First-principles data

[rev-vdW-DF2//r2SCAN+rVV10] atomic H adsorbed on α-cristobalite SiO2(101) with 2.4 OSiMe3 and 2.4 OH per nm², coverage 0.61 per nm² (remark: not checked against measurements; one of several forms of this termination; at best metastable, as a reacted form is lower in r2SCAN+rVV10): adsorption energy (negative if bound) = -0.12 eV, binding energy relative to ½ H2 (negative = more stable than ½ H2) = 2.31 eV